Computed values

When C14H10N2 [P21/c] is calculated with B3PW91, the computed E_gap is 3.79 eV.
We ran DFT-LDA on Y5As [R-3m] and found that its computed E_gap is 0.00 eV.
When Hf2PdNiSi4 [Pm] is calculated with LAK, the computed E_gap is 0.00 eV.
When L10 MnGa [P4/mmm] is calculated with HSE06 hybrid DFT (remark: not the ground state), the computed E_gap is 0.00 eV.
We ran HSE06 hybrid DFT on MnFeCo3Ni2Pd [P-1] and found that its computed E_gap is 0.00 eV.
When C18H8N4O2 [C2/m] is calculated with DFT-LDA, the computed E_gap is 1.30 eV.
We ran HSE06 hybrid DFT on Sn8TeSe7 [Cm] (in the Sn8TeS7 lattice) and found that its computed E_gap is 0.52 eV.
When Mg3Cd3Se2Te4 [P3m1] is calculated with DFT (PBEsol), the computed E_gap is 0.90 eV.